At the r2SCAN+SOC level, a (010)-oriented surface of Pt5Sn (Cmmm, #65) (11.9 Å thick film) shows a DOS within ~0.2 eV of EF of 0.766 states/eV per atom.